First-principles data

SrPt4As6 in C2/c, monoclinic, Sn_As (site 2 of 3), site fraction 1/24
functional: PBEsol
calculated HOMO-LUMO gap: 0.000 eV

NbMnCoGa, slab model of the (110) surface, about 10 Å thick, with rhodium in place of the outermost cobalt
functional: optB86b-vdW
electron work function: 4.68 eV

Fe3Pd4Ni in C2/m, Ru substituting for Fe (next to 4 Fe and 8 Pd), 1 in 12
functional: r2SCAN
N(E) within ~0.4 eV of EF: 0.671 states/eV per atom
spin polarisation in the vicinity of the Fermi level: -57.98 %
M_tot per cell: 45.95 Bohr magnetons
max. atomic spin moment ms: 3.484 Bohr magnetons

C15 TiCo2
functional: PBEsol
magnetic moment: 0.00 μ_B/atom

TiCo2Al2 in R3m, rhombohedral
functional: PBEsol
aggregate shear-wave velocity VS: 2.601 km/s
θD^el: 371.5 K

NbRuCo4 in F-43m, cubic, Cu_Co, site fraction 1/16
functional: N12
N(E) within ~0.4 eV of EF: 1.440 states/eV per atom
spin polarisation in the vicinity of the Fermi level: -40.29 %
M_tot per cell: 20.91 Bohr magnetons
max. atomic spin moment ms: 1.312 Bohr magnetons

BaAg2Zn2 in I4/mmm, tetragonal, (100) facet, film 7.1 angstroms in thickness
functional: HSE06
electron work function: 3.13 eV

ScAgSn in P63mc, hexagonal, (10-10) facet, film 11.8 angstroms in thickness
functional: r2SCAN
avg. NN distance rNN: 2.819 Å
film thickness (nucleus to nucleus): 10.71 Å
smallest interatomic separation: 2.734 Å

K2NaSbCl6 in R3, rhombohedral, Cl_i⁰, 30 atoms/cell
functional: HSE06
largest atomic shift in the host crystal: 2.045 Å

BaAu2In in R-3m, neutral In interstitial, 32-atom cell
functional: vdW-DF-cx
N(E) within ~0.4 eV of EF: 0.544 states/eV per atom

Ga4NPAs2 in Pmm2, orthorhombic, O_N, site fraction 1/4
functional: SevenNet-l3i5 (machine-learned potential)
substitution energy: -2.39 eV

Ti5Co6Zn in Immm, orthorhombic
functional: PBEsol
atomic volume: 12.4 Å³ per atom

CrB-type NbB in Cmcm, (100) surface, 9.8 Å film
functional: optB88-vdW
remark: doubtful: it includes the strain energy of another functional's geometry
specific surface energy: 3.91 J/m2

Zr3Fe2Cu in P4/mmm, tetragonal
functional: EAM (force field)
atomic volume: 15.8 Å³ per atom

Pb6SSeTe4 in P1, triclinic
functional: r2SCAN
calculated largest energy gap near the Fermi level: 0.974 eV
calculated HOMO-LUMO gap: 0.974 eV

Po2Bi2S in R-3m, sheet, 1 layer
functional: r²SCAN+D3(BJ)
VBM depth below vacuum: 5.09 eV

In2AlAs3 in C2, monoclinic, (100) facet, film 12.6 angstroms in thickness
functional: HSE12
remark: doubtful: it includes the strain energy of another functional's geometry
specific surface energy: 0.67 J/m2

YPdZn4 in F-43m, cubic, Hf_Y, site fraction 1/4
functional: r²SCAN+SOC
remark: doubtful: the cells may differ in a second way, such as a distortion that only some of them made, so their differences needn't come from the stated change
substitution energy: 1.01 eV

Ru (elemental ruthenium) in R-3m, rhombohedral, (11-20) facet, film 4.0 angstroms in thickness
functional: r2SCAN
N(E) within ~0.2 eV of EF: 1.416 states/eV per atom

MgZn2S3 in Cm, In substituting for Zn, 1 in 10
functional: LDA
remark: doubtful: it includes the strain energy of another functional's geometry
substitution energy: 1.76 eV

Zn2TiO4 in Fd-3m
functional: PBEsol+DMFT
largest long-lived d-shell local moment in the paramagnetic state: 0.012 Bohr magnetons
maximum instantaneous local moment of a d shell: 1.201 Bohr magnetons

ScIn2Al2N5 in Cm, monoclinic
functional: optB86b-vdW
remark: doubtful
hole effective mass mh* harmonically averaged over directions: 1.463 m_0

Heusler NbRu2Al
functional: r2SCAN
N(E) within ~0.4 eV of EF: 0.079 states/eV per atom

Sr3InO in Pm-3m, cubic
functional: SevenNet-l3i5 (machine-learned potential)
atomic volume: 28.9 Å³ per atom

Mg6SnO8 in Fm-3m, cubic, S_O (6-fold site), 12.5% S-doped
functional: HSE06
calculated largest energy gap near the Fermi level: 4.530 eV
calculated HOMO-LUMO gap: 4.530 eV

HfTi3C2N2 in P4mm, tetragonal, (110) facet, film 6.5 angstroms in thickness
functional: r²SCAN+SOC
N(E) within ~0.2 eV of EF: 0.287 states/eV per atom

BeZn2SeTe2 in P3m1, trigonal
functional: HSE06
calculated direct band gap: 1.815 eV
hole effective mass mh* harmonically averaged over directions: 0.283 m_0

InGe3 in I4/mmm, tetragonal
functional: PET-MAD-S 1.6 (machine-learned potential)
remark: doubtful: the cell and its end members may not have kept one structure
mixing energy relative to In and Ge in the I4/mmm structure: 28.05 meV atom⁻¹

Ca2GeP2 in Cmc21, orthorhombic, Li_i⁰, 30-atom supercell, elemental reference states
functional: PET-OMAD-S (machine-learned potential)
defect formation enthalpy ΔHf: -0.29 eV

Sn2Si5C6Ge in R3m, rhombohedral, B_C (site 4 of 6), site fraction 1/18
functional: r²SCAN+SOC
remark: doubtful: it includes the strain energy of another functional's geometry
substitution energy: -0.49 eV

SrAl2O4 in C2
functional: GAM
formation energy per atom: -2.57 eV/atom
measured: SrAl2O4 (P21): formation enthalpy = -2338.9 kJ/mol (298 K)

CrRu5Al4 in P4/mmm, tetragonal, (101) facet, film 11.6 angstroms in thickness
functional: PBEsol
N(E) within ~0.2 eV of EF: 0.745 states/eV per atom
max. atomic spin moment ms: 0.000 Bohr magnetons